At the r2SCAN+rVV10 level, the reaction Cu* + Br* + 2 CO(g) → Cu vacancy + CuBr(CO)2(g) at a top Cu atom (originally bonded to 3 Br) on (110) CuBr (1.78 nm² cell) (remark: not checked against measurements; the whole slab distorted, so it may not be the real surface) shows an energy of the overall reaction per atom removed of 0.04 eV.
At the RPBE//r2SCAN+rVV10 level, the reaction Al* + 3 F* + SiH4(g) → Al vacancy + AlHF2(g) + SiH3F(g) at a top Al atom (originally bonded to 6 F) on six-coordinate site of α-AlF3(01-12) (1.92 nm² cell) (remark: r2SCAN+rVV10 missed its lab check on which materials etch) shows an energy of the overall reaction per atom removed of 3.77 eV.
At the HSE06-D3(BJ)//r2SCAN+rVV10 level, the reaction Ca* + 2 F* + 2 Ga(NMe2)3(g) → Ca vacancy + Ca(NMe2)2(g) + 2 GaF(NMe2)2(g) at a top Ca atom (originally bonded to 7 F) on CaF2(111) (1.52 nm² cell) (remark: r2SCAN+rVV10 missed its lab check on which materials etch) shows an energy of the overall reaction per atom removed of 8.33 eV.
According to r2SCAN+rVV10, the etch reaction GaF3(s) + 2 H2(g) → GaH2F(g) + 2 HF(g) of bulk GaF3 (R-3c) has an energy of the overall reaction per atom removed of 3.98 eV.
At the ωB97M-V//r2SCAN+rVV10 level, the reaction Mg* + 2 CH3SH(g) → Mg vacancy holding 2 H + Mg(SCH3)2(g) at a top Mg atom (originally bonded to 5 O) on clean MgO(100) surface (1.41 nm² cell) (remark: r2SCAN+rVV10 missed its lab check on which materials etch) shows an energy of the overall reaction per atom removed of 2.91 eV.
According to r2SCAN+rVV10, the reaction Hf* + 4 F* + 2 NH3(g) → Hf vacancy + HfF2(NH2)2(g) + 2 HF(g) at a top Hf atom (originally bonded to 6 F) on HfF4(100) (1.52 nm² cell) (remark: this method missed its lab check on which materials etch) has an energy of the overall reaction per atom removed of 6.06 eV.
At the HSE06-D3(BJ)//r2SCAN+rVV10 level, the etch reaction LiF(s) + CH3COOH(g) → Li(CH3COO)(g) + HF(g) of LiF bulk phase (Fm-3m) (remark: only r2SCAN+rVV10 has a lab check's verdict) shows an energy of the overall reaction per atom removed of 2.71 eV.
According to r2SCAN+rVV10, the reaction Cu* + I* + PMe3(g) → Cu vacancy + CuI(PMe3)(g) at a top Cu atom (originally bonded to 3 I) on (110) CuI (1.52 nm² cell) (remark: not checked against measurements; includes a rearrangement of the surface; the vacancy's form may be peculiar to r2SCAN+rVV10) has an energy of the overall reaction per atom removed of 1.24 eV.
According to HSE06-D3(BJ)//r2SCAN+rVV10, the reaction Mg* + 2 F* + CF3COOH(g) → Mg vacancy + MgF(CF3COO)(g) + HF(g) at a top Mg atom (originally bonded to 5 F) on (110) MgF2 (1.58 nm² cell) (remark: r2SCAN+rVV10 missed its lab check on which materials etch) has an energy of the overall reaction per atom removed of 5.49 eV.
According to rev-vdW-DF2//r2SCAN+rVV10, the reaction Cu* + 2 Cl* + PEt3(g) → Cu vacancy + CuCl2(PEt3)(g) at a top Cu atom (originally bonded to 4 Cl) on (001) CuCl2 (1.67 nm² cell) (remark: not checked against measurements; a lower magnetic state may exist; its electronic state is in doubt) has an energy of the overall reaction per atom removed of 0.97 eV.
According to rev-vdW-DF2//r2SCAN+rVV10, the reaction Zr* + 4 F* + 3 Ga(NMe2)3(g) → Zr vacancy + ZrF(NMe2)3(g) + 3 GaF(NMe2)2(g) at a top Zr atom (originally bonded to 6 F) on amorphous ZrF4 (1.39 nm² cell) (remark: r2SCAN+rVV10 missed its lab check on which materials etch; one site of one small amorphous model) has an energy of the overall reaction per atom removed of 3.72 eV.
At the HSE06-D3(BJ)//r2SCAN+rVV10 level, the reaction Ba* + 2 F* + HCOOH(g) → Ba vacancy + BaF(HCOO)(g) + HF(g) at a top Ba atom (originally bonded to 7 F) on BaF2(111) (1.48 nm² cell) (remark: r2SCAN+rVV10 missed its lab check on which materials etch) shows an energy of the overall reaction per atom removed of 5.59 eV.
At the r2SCAN+rVV10 level, the reaction Pd* + 2 Cl* + CH3OH(g) → Pd vacancy + PdCl(OCH3)(g) + HCl(g) at a top Pd atom (originally bonded to 4 Cl) on α-PdCl2(110) (1.55 nm² cell) (remark: this method missed its lab check on which materials etch) shows an energy of the overall reaction per atom removed of 5.75 eV.
At the rev-vdW-DF2//r2SCAN+rVV10 level, the etch reaction LaCl3(s) + NMe3(g) → LaCl3(NMe3)(g) of bulk LaCl3 (P63/m) (remark: only r2SCAN+rVV10 has a lab check's verdict) shows an energy of the overall reaction per atom removed of 1.79 eV.
At the HSE06-D3(BJ)//r2SCAN+rVV10 level, the reaction Zr* + 4 F* + TMEDA(g) → Zr vacancy + ZrF4(TMEDA)(g) (TMEDA = tetramethylethylenediamine) at a top Zr atom (originally bonded to 6 F; already out on the surface, 6.4 Å from its lattice site) on fluorinated monoclinic ZrO2(-111), with 18.0 F per nm² (in a rebuilt form of the surface, 1.33 nm² cell) (remark: not checked against measurements; the surface has many rebuilt forms, and lower ones may exist; the surface is metastable, as it has a lower form) shows an energy of the overall reaction per atom removed of 0.63 eV.
At the rev-vdW-DF2//r2SCAN+rVV10 level, the etch reaction MnCl2(s) + 2 CF3COOH(g) → Mn(CF3COO)2(g) + 2 HCl(g) of MnCl2 bulk phase (R-3m) (remark: only r2SCAN+rVV10 has a lab check's verdict) shows an energy of the overall reaction per atom removed of 2.29 eV.
According to RPBE//r2SCAN+rVV10, the reaction Pb* + 2 F* + 2 CH3OH(g) → Pb vacancy + Pb(OCH3)2(g) + 2 HF(g) at a top Pb atom (originally bonded to 7 F) on beta-PbF2 (111) (1.35 nm² cell) (remark: r2SCAN+rVV10 missed its lab check on which materials etch; may include a rearrangement of the surface; the vacancy's form may be peculiar to r2SCAN+rVV10) has an energy of the overall reaction per atom removed of 4.04 eV.
According to rev-vdW-DF2//r2SCAN+rVV10, the reaction Sn* + 4 F* + 2 SiI4(g) → Sn vacancy + SnF2I2(g) + 2 SiFI3(g) at a top Sn atom (originally bonded to 5 O and 1 F) on rutile SnO2(110) fluorinated to a coverage of 9.3 F atoms/nm² (1.29 nm² cell) (remark: r2SCAN+rVV10 missed its lab check on which materials etch; sensitive to the slab's thickness) has an energy of the overall reaction per atom removed of 2.29 eV.
At the rev-vdW-DF2//r2SCAN+rVV10 level, the reaction In* + 3 F* + 2 N2H4(g) → In vacancy + InF3(N2H4)2(g) at a top In atom (originally bonded to 3 O and 3 F) on fluorinated bixbyite In2O3(111) with 3.4 F/nm² (1.78 nm² cell) (remark: not checked against measurements) shows an energy of the overall reaction per atom removed of 2.93 eV.
At the HSE06-D3(BJ)//r2SCAN+rVV10 level, the reaction Y* + 3 F* + 2 Hacac(g) → YF(acac)2(g) + 2 HF(g) at the added Y atom (originally bonded to 6 F) on YF3(010) carrying one additional YF3 formula unit (1.66 nm² cell) (remark: r2SCAN+rVV10 missed its lab check on which materials etch) shows an energy of the overall reaction per atom removed of 2.06 eV.
At the RPBE//r2SCAN+rVV10 level, the etch reaction InF3(s) + H2O(g) → InF2(OH)(g) + HF(g) of bulk InF3 (R-3c) (remark: only r2SCAN+rVV10 has a lab check's verdict) shows an energy of the overall reaction per atom removed of 2.18 eV.
At the ωB97M-V//r2SCAN+rVV10 level, the reaction Sc* + 3 F* + 2 NH3(g) → Sc vacancy + ScF3(NH3)2(g) at a top Sc atom (originally bonded to 6 F) on hexacoordinate site on the (100) face of ScF3 (1.62 nm² cell) (remark: not checked against measurements; includes a rearrangement of the surface; the vacancy's form may be peculiar to r2SCAN+rVV10) shows an energy of the overall reaction per atom removed of 2.04 eV.
According to rev-vdW-DF2//r2SCAN+rVV10, the etch reaction MgCl2(s) + PF3(g) → MgCl2(PF3)(g) of MgCl2 bulk phase (R-3m) (remark: only r2SCAN+rVV10 has a lab check's verdict) has an energy of the overall reaction per atom removed of 2.19 eV.
At the rev-vdW-DF2//r2SCAN+rVV10 level, the reaction Cu* + Cl* + C2H6(g) → Cu vacancy + Cu(C2H5)(g) + HCl(g) at a top Cu atom (originally bonded to 3 Cl) on CuCl(110) (1.60 nm² cell) (remark: r2SCAN+rVV10 missed its lab check on which materials etch; the whole slab distorted, so it may not be the real surface) shows an energy of the overall reaction per atom removed of 3.81 eV.
At the RPBE//r2SCAN+rVV10 level, the reaction Cd* + 2 F* + 2 H2(g) → Cd vacancy + CdH2(g) + 2 HF(g) at a top Cd atom (originally bonded to 7 F) on (111) CdF2 (1.50 nm² cell) (remark: r2SCAN+rVV10 missed its lab check on which materials etch) shows an energy of the overall reaction per atom removed of 2.79 eV.
According to RPBE//r2SCAN+rVV10, the reaction Co* + 2 Cl* + Hhfac(g) → CoCl(hfac)(g) + HCl(g) at the added Co atom (originally bonded to 4 Cl) on CoCl2(10-14) carrying one additional CoCl2 formula unit (1.49 nm² cell) (remark: r2SCAN+rVV10 missed its lab check on which materials etch; its electronic state is in doubt) has an energy of the overall reaction per atom removed of 0.21 eV.
According to RPBE//r2SCAN+rVV10, the reaction Si* + 4 HCOOH(g) → Si vacancy holding 4 H + Si(HCOO)4(g) at a top Si atom (originally bonded to 4 O) on amorphous SiO2 (1.4 free OH per nm²) (1.45 nm² cell) (remark: r2SCAN+rVV10 missed its lab check on which materials etch; a state may be metastable; another Si also takes a fifth neighbour, which the equation doesn't show; one patch of a glass that a learned potential made; the site is in a strained three-membered ring; the surface is metastable, as it has a lower form) has an energy of the overall reaction per atom removed of -0.30 eV.
At the r2SCAN+rVV10 level, the etch reaction 1/2 Ga2O3(s) + 3 HCl(g) + 2 N2H4(g) → GaCl3(N2H4)2(g) + 1.5 H2O(g) of bulk Ga2O3 (C2/m) shows an energy of the overall reaction per atom removed of -2.50 eV.
At the rev-vdW-DF2//r2SCAN+rVV10 level, the reaction Y* + 3 F* + 2 HCOOH(g) → Y vacancy + YF(HCOO)2(g) + 2 HF(g) at a top Y atom (originally bonded to 3 O and 3 F) on fluorinated bixbyite Y2O3(111) with 3.1 F/nm² (1.94 nm² cell) (remark: r2SCAN+rVV10 missed its lab check on which materials etch) shows an energy of the overall reaction per atom removed of 7.38 eV.
According to RPBE//r2SCAN+rVV10, the etch reaction AgCl(s) + pyridine(g) → AgCl(py)(g) (py = pyridine) of AgCl bulk phase (Fm-3m) (remark: only r2SCAN+rVV10 has a lab check's verdict) has an energy of the overall reaction per atom removed of -0.09 eV.
According to RPBE//r2SCAN+rVV10, the reaction La* + 3 F* + 3 H2O(g) → La vacancy + La(OH)3(g) + 3 HF(g) at a top La atom (originally bonded to 9 F) on (0001) LaF3 (1.33 nm² cell) (remark: r2SCAN+rVV10 missed its lab check on which materials etch) has an energy of the overall reaction per atom removed of 5.27 eV.
At the rev-vdW-DF2//r2SCAN+rVV10 level, the reaction Cr* + 3 F* + 2 HNMe2(g) → Cr vacancy + CrF(NMe2)2(g) + 2 HF(g) at a top Cr atom (originally bonded to 5 F) on fivefold site on the (01-12) surface of CrF3 (1.27 nm² cell) (remark: r2SCAN+rVV10 missed its lab check on which materials etch; includes a rearrangement of the surface; its electronic state is in doubt) shows an energy of the overall reaction per atom removed of 5.55 eV.